Computed values

Compound & Symmetry & Theory & Remark & Zn4SSeTe2–Hg4SSeTe2 mixing energy (P-4m2 endmembers as reference) [meV atom⁻¹] \\
\hline
ordered Zn0.5Hg0.5S0.25Se0.25Te0.5 & Pmm2 & r2SCAN & - & 15.06 \\
ordered Zn0.25Hg0.75S0.25Se0.25Te0.5 & Fmm2 & HSE06 & doubtful: it includes the strain energy of another functional's geometry & 4.035 \\